aminated monoclinic HfO2(001), with 3.8 bridging NH2 and 3.8 bridging OH per nm², full inhibitor layer of aniline (bound by aniline + NH2* → C6H6N* + NH3), 1.06 nm² cell, 3.8 molecules per nm² by r2SCAN+rVV10 (remark: the slab has a lower form) => average N-Hf bond length to the surface 2.28 Å, mean Bader charge summed over the atoms of a molecule's largest adsorbed fragment -0.62 e, change in the cell's dipole moment from the uninhibited surface (positive if its positive end points outward) -0.50 e Å